compound; space group; method; remark; result
GaAl2BAs4; Pmm2; BEEF-vdW; -; conduction-band effective mass 0.20 m_0
LaPtTe; P-6m2; PBEsol; -; elastic Debye temperature θ_D 236.3 K
NbSi3C4; P3m1; PBEsol; without LO-TO splitting; maximum zone-center phonon frequency (no LO-TO splitting) 835 cm-1
Fe8Co2GaSn; I4/mmm; PBEsol+DMFT; -; "largest local d moment surviving at long times in the paramagnet 2.364 μB; largest unscreened (instantaneous) d-shell local moment 2.658 μB"